{"compound": "V", "space_group": "Im-3m", "system": "in tension along [100], other stresses relaxed", "method": "r2SCAN", "strain energy at 1% tensile strain [meV per atom]": 0.7, "strain energy at 2.5% tensile strain [meV per atom]": 4.2, "strain energy at 5% tensile strain [meV per atom]": 16.1}
{"compound": "RuSi", "space_group": "Pm-3m", "system": "one-dimensional strain normal to (111), laterally clamped", "method": "r2SCAN", "strain energy at 1.2% tensile strain [meV per atom]": 2.0, "strain energy at 3% tensile strain [meV per atom]": 12.0, "strain energy at 6% tensile strain [meV per atom]": 44.5}
{"compound": "CdTe", "space_group": "F-43m", "system": "in shear on (001) along [110], other stresses relaxed", "method": "r2SCAN", "elastic strain energy per atom at a shear strain of 36.8% [meV per atom]": 245.6, "elastic strain energy per atom at a shear strain of 38.5% [meV per atom]": 256.4}
{"compound": "Ru", "space_group": "P63/mmc", "system": "fully relaxed (0001)[2-1-10] shear deformation", "method": "r2SCAN", "remark": "past the first instability in r2SCAN", "elastic strain energy per atom at a shear strain of 21% [meV per atom]": 250.7}
{"compound": "GeNi", "space_group": "Pnma", "system": "structure type MnP, lattice parameters b < a < c, [001] tensile test under uniaxial stress conditions", "method": "r2SCAN", "strain energy at 8.1% tensile strain [meV per atom]": 26.7, "strain energy at 8.5% tensile strain [meV per atom]": 28.5, "strain energy at 8.8% tensile strain [meV per atom]": 30.2, "strain energy at 9.1% tensile strain [meV per atom]": 31.9, "strain energy at 9.4% tensile strain [meV per atom]": 27.9, "strain energy at 10% tensile strain [meV per atom]": 28.5}